Computed values

H$_2$BiSbS$_4$ (Cm) by LDA (remark: doubtful: it includes the strain energy of another functional's geometry) → alloy formation enthalpy from the C2/m parent compounds HSbS$_2$ and HBiS$_2$ 10.86 meV/atom